{"compound": "alpha-arsenic(III) telluride", "space_group": "C2/m", "system": "point defect Al_As, Wyckoff letter i, multiplicity 4, first shell of 6 Te, mean neighbour distance 2.88 Å, atoms exchanged with the pure elements", "method": "r2SCAN+rVV10 with HSE06 band edges", "remark": "not checked against measurements", "midgap formation energy [eV]": -1.21, "favored charge state for the Fermi level at the gap center [e]": 0.00}
{"compound": "gaseous TaOI2", "system": "name: diiodooxotantalum", "method": "B2GP-PLYP-D3(BJ)//ωB97X-D3(BJ)", "remark": "not checked against measurements", "vertical IE [eV]": 8.36, "adiabatic ionization energy (AIE) [eV]": 8.00}
{"compound": "tetragonal lead titanium oxide", "system": "point defect Ruᵢ", "method": "r²SCAN", "remark": "the spin is unsure; a lower state may be missing", "number of singly occupied orbitals in the +4 charge state": 4, "number of singly occupied orbitals in the +1 charge state": 1, "number of singly occupied orbitals in the 0 charge state": 0.0, "Ru local moment for q = +4 (PAW sphere) [μ_B]": 2.48, "Ru local moment for q = +1 (PAW sphere) [μ_B]": 0.62}
{"compound": "reaction CCHC* → CHC* + C* on Ru(0001) precovered with 3.9 CN per nm²", "system": "surface cell area 1.02 nm²", "method": "harmonic transition-state theory on r2SCAN+rVV10//rev-vdW-DF2", "remark": "the same calculation in rev-vdW-DF2 missed its lab check on clean surfaces' barriers", "300 °C reverse rate constant per site at unit coverages, log10(k/s⁻¹)": 4.4}